Q: What does HSE06 give for MgZnSn2As4 in I-4?
A: The theoretical band gap is 0.94 eV.

Q: What does PBEsol give for AlGaScN3 in Imm2, No. 44?
A: The bulk elastic modulus is 227 GPa.